Calculated properties

Task: estimate the r²SCAN+rVV10 result for WTe4Cl in No. 2.
Answer: W 5d PDOS per atom integrated over occupied states 5.1, occupied W 5d band centre relative to the VBM -2.60 eV, Te 5s PDOS per atom integrated over occupied states 1.9, occupied Te 5s band centre relative to the VBM -11.25 eV, Te 5p PDOS per atom integrated over occupied states 3.9 and occupied Te 5p band centre relative to the VBM -3.18 eV